{"compound": "pyrochlore Sn2Ta2O7", "method": "DFT (r2SCAN)", "⟨V_Bader⟩(Sn) [Å^3]": 18.6, "⟨V_Bader⟩(Ta) [Å^3]": 9.1, "⟨V_Bader⟩(O) [Å^3]": 13.5}
{"compound": "Zr3NiPdAuAl3", "space_group": "No. 174", "method": "DFT (r2SCAN)", "⟨V_Bader⟩(Zr) [Å^3]": 14.5, "⟨V_Bader⟩(Ni) [Å^3]": 25.0, "⟨V_Bader⟩(Pd) [Å^3]": 26.9, "⟨V_Bader⟩(Au) [Å^3]": 29.6, "⟨V_Bader⟩(Al) [Å^3]": 10.5}
{"compound": "K2Pb(SeO3)2", "space_group": "No. 166", "method": "DFT (r2SCAN)", "⟨V_Bader⟩(K) [Å^3]": 20.1, "⟨V_Bader⟩(Pb) [Å^3]": 21.8, "⟨V_Bader⟩(Se) [Å^3]": 17.5, "⟨V_Bader⟩(O) [Å^3]": 16.8}
{"compound": "NdBr2F", "space_group": "No. 160", "method": "r²SCAN+rVV10", "⟨V_Bader⟩(Nd) [Å^3]": 17.4, "⟨V_Bader⟩(Br) [Å^3]": 36.5, "⟨V_Bader⟩(F) [Å^3]": 11.6}
{"compound": "silver titanium sulfide (AgTi2S4)", "space_group": "No. 12", "method": "DFT (r2SCAN)", "⟨V_Bader⟩(Ag) [Å^3]": 18.0, "⟨V_Bader⟩(Ti) [Å^3]": 9.0, "⟨V_Bader⟩(S) [Å^3]": 24.4}
{"compound": "intermetallic ScCu2Ga2", "space_group": "No. 129", "method": "DFT (r2SCAN)", "⟨V_Bader⟩(Sc) [Å^3]": 12.2, "⟨V_Bader⟩(Cu) [Å^3]": 16.0, "⟨V_Bader⟩(Ga) [Å^3]": 16.9}
{"compound": "lithium indium protactinium telluride (LiIn2PaTe4)", "space_group": "No. 10", "method": "r²SCAN+rVV10", "⟨V_Bader⟩(Li) [Å^3]": 4.4, "⟨V_Bader⟩(In) [Å^3]": 28.5, "⟨V_Bader⟩(Pa) [Å^3]": 22.6, "⟨V_Bader⟩(Te) [Å^3]": 42.6}
{"compound": "intermetallic Sc2RuPt", "space_group": "No. 123", "method": "DFT (r2SCAN)", "⟨V_Bader⟩(Sc) [Å^3]": 10.0, "⟨V_Bader⟩(Ru) [Å^3]": 22.8, "⟨V_Bader⟩(Pt) [Å^3]": 24.7}
{"compound": "strontium zinc selenide (Sr2ZnSe3)", "space_group": "No. 62", "method": "r²SCAN+rVV10", "⟨V_Bader⟩(Sr) [Å^3]": 19.4, "⟨V_Bader⟩(Zn) [Å^3]": 14.0, "⟨V_Bader⟩(Se) [Å^3]": 35.0}
{"compound": "La2Pd4AsP3", "space_group": "No. 115", "method": "DFT (r2SCAN)", "⟨V_Bader⟩(La) [Å^3]": 20.8, "⟨V_Bader⟩(Pd) [Å^3]": 17.7, "⟨V_Bader⟩(As) [Å^3]": 17.8, "⟨V_Bader⟩(P) [Å^3]": 18.0}
{"compound": "LuCu4Al", "space_group": "Cmmm", "method": "DFT (r2SCAN)", "⟨V_Bader⟩(Lu) [Å^3]": 14.9, "⟨V_Bader⟩(Cu) [Å^3]": 15.9, "⟨V_Bader⟩(Al) [Å^3]": 9.4}
{"compound": "manganese rhodium iridium oxide (MnRhIrO6)", "space_group": "No. 163", "method": "r²SCAN+U", "⟨V_Bader⟩(Mn) [Å^3]": 8.5, "⟨V_Bader⟩(Rh) [Å^3]": 10.6, "⟨V_Bader⟩(Ir) [Å^3]": 10.9, "⟨V_Bader⟩(O) [Å^3]": 10.9}
{"compound": "Fr3IF2", "space_group": "Immm", "method": "r²SCAN+rVV10", "⟨V_Bader⟩(Fr) [Å^3]": 43.1, "⟨V_Bader⟩(I) [Å^3]": 61.9, "⟨V_Bader⟩(F) [Å^3]": 18.9}
{"compound": "C8H16Au2N8Pt", "space_group": "P-1", "method": "r²SCAN+rVV10", "⟨V_Bader⟩(Pt) [Å^3]": 18.5, "⟨V_Bader⟩(Au) [Å^3]": 29.1, "⟨V_Bader⟩(C) [Å^3]": 9.5, "⟨V_Bader⟩(N) [Å^3]": 16.5, "⟨V_Bader⟩(H) [Å^3]": 4.7}
{"compound": "6H-perovskite Ba3HoRu2O9", "method": "DFT (r2SCAN)", "⟨V_Bader⟩(Ba) [Å^3]": 22.7, "⟨V_Bader⟩(Ho) [Å^3]": 12.3, "⟨V_Bader⟩(Ru) [Å^3]": 9.9, "⟨V_Bader⟩(O) [Å^3]": 13.1}
{"compound": "iridium platinum zinc germanide (IrPtZn4Ge2)", "space_group": "No. 187", "method": "DFT (r2SCAN)", "⟨V_Bader⟩(Ir) [Å^3]": 20.9, "⟨V_Bader⟩(Pt) [Å^3]": 21.1, "⟨V_Bader⟩(Zn) [Å^3]": 12.8, "⟨V_Bader⟩(Ge) [Å^3]": 15.8}
{"compound": "MgAlCrS4", "space_group": "Imma", "method": "DFT (r2SCAN)", "⟨V_Bader⟩(Mg) [Å^3]": 6.3, "⟨V_Bader⟩(Al) [Å^3]": 4.7, "⟨V_Bader⟩(Cr) [Å^3]": 9.9, "⟨V_Bader⟩(S) [Å^3]": 27.7}
{"compound": "Sn2(SO4)3", "space_group": "R-3", "method": "DFT (r2SCAN)", "⟨V_Bader⟩(Sn) [Å^3]": 15.7, "⟨V_Bader⟩(S) [Å^3]": 3.6, "⟨V_Bader⟩(O) [Å^3]": 16.4}
{"compound": "dysprosium cobalt germanide (Dy3Co2Ge4)", "space_group": "No. 12", "method": "DFT (r2SCAN)", "⟨V_Bader⟩(Dy) [Å^3]": 16.7, "⟨V_Bader⟩(Co) [Å^3]": 14.6, "⟨V_Bader⟩(Ge) [Å^3]": 22.1}
{"compound": "yttrium rhodium telluride (YRhTe)", "space_group": "No. 216", "method": "DFT (r2SCAN)", "⟨V_Bader⟩(Y) [Å^3]": 15.6, "⟨V_Bader⟩(Rh) [Å^3]": 22.3, "⟨V_Bader⟩(Te) [Å^3]": 30.9}
{"compound": "Rb2K2OCl2", "space_group": "No. 139", "method": "r²SCAN+rVV10", "⟨V_Bader⟩(Rb) [Å^3]": 30.4, "⟨V_Bader⟩(K) [Å^3]": 20.6, "⟨V_Bader⟩(O) [Å^3]": 18.9, "⟨V_Bader⟩(Cl) [Å^3]": 41.1}
{"compound": "intermetallic Ba3MgGa4", "space_group": "No. 59", "method": "DFT (r2SCAN)", "⟨V_Bader⟩(Ba) [Å^3]": 32.4, "⟨V_Bader⟩(Mg) [Å^3]": 10.4, "⟨V_Bader⟩(Ga) [Å^3]": 35.3}
{"compound": "CaCdP2O7", "space_group": "No. 2", "method": "DFT (r2SCAN)", "⟨V_Bader⟩(Ca) [Å^3]": 12.2, "⟨V_Bader⟩(Cd) [Å^3]": 14.2, "⟨V_Bader⟩(P) [Å^3]": 2.8, "⟨V_Bader⟩(O) [Å^3]": 14.6}
{"compound": "CsBiCuBr5", "space_group": "C2/c", "method": "r²SCAN+rVV10", "⟨V_Bader⟩(Cs) [Å^3]": 39.1, "⟨V_Bader⟩(Bi) [Å^3]": 22.7, "⟨V_Bader⟩(Cu) [Å^3]": 16.1, "⟨V_Bader⟩(Br) [Å^3]": 39.6}
{"compound": "intermetallic SrPtIn", "space_group": "No. 189", "method": "DFT (r2SCAN)", "⟨V_Bader⟩(Sr) [Å^3]": 18.3, "⟨V_Bader⟩(Pt) [Å^3]": 31.0, "⟨V_Bader⟩(In) [Å^3]": 23.9}
{"compound": "rubidium magnesium mercury selenide (Rb2MgHg2Se4)", "space_group": "No. 12", "method": "r²SCAN+rVV10", "⟨V_Bader⟩(Rb) [Å^3]": 27.8, "⟨V_Bader⟩(Mg) [Å^3]": 7.1, "⟨V_Bader⟩(Hg) [Å^3]": 24.3, "⟨V_Bader⟩(Se) [Å^3]": 36.4}
{"compound": "TiMnRuRh", "space_group": "F-43m", "method": "DFT (r2SCAN)", "⟨V_Bader⟩(Ti) [Å^3]": 9.1, "⟨V_Bader⟩(Mn) [Å^3]": 10.7, "⟨V_Bader⟩(Ru) [Å^3]": 18.5, "⟨V_Bader⟩(Rh) [Å^3]": 18.4}
{"compound": "K3BAs2", "space_group": "No. 15", "method": "r²SCAN+rVV10", "⟨V_Bader⟩(K) [Å^3]": 23.5, "⟨V_Bader⟩(B) [Å^3]": 16.5, "⟨V_Bader⟩(As) [Å^3]": 46.7}
{"compound": "calcium lanthanum palladium phosphide (CaLaPd2P2)", "space_group": "No. 194", "method": "DFT (r2SCAN)", "⟨V_Bader⟩(Ca) [Å^3]": 13.4, "⟨V_Bader⟩(La) [Å^3]": 20.7, "⟨V_Bader⟩(Pd) [Å^3]": 21.6, "⟨V_Bader⟩(P) [Å^3]": 22.6}
{"compound": "YSc4Ru5", "space_group": "P4/mmm", "method": "DFT (r2SCAN)", "⟨V_Bader⟩(Y) [Å^3]": 13.9, "⟨V_Bader⟩(Sc) [Å^3]": 10.1, "⟨V_Bader⟩(Ru) [Å^3]": 23.0}
{"compound": "intermetallic CaScAgIn", "space_group": "No. 216", "method": "DFT (r2SCAN)", "⟨V_Bader⟩(Ca) [Å^3]": 13.8, "⟨V_Bader⟩(Sc) [Å^3]": 14.3, "⟨V_Bader⟩(Ag) [Å^3]": 30.5, "⟨V_Bader⟩(In) [Å^3]": 36.0}
{"compound": "C8H15B9O2Ru", "space_group": "No. 4", "method": "r²SCAN+rVV10", "⟨V_Bader⟩(Ru) [Å^3]": 13.8, "⟨V_Bader⟩(H) [Å^3]": 9.4, "⟨V_Bader⟩(B) [Å^3]": 6.0, "⟨V_Bader⟩(C) [Å^3]": 9.3, "⟨V_Bader⟩(O) [Å^3]": 19.1}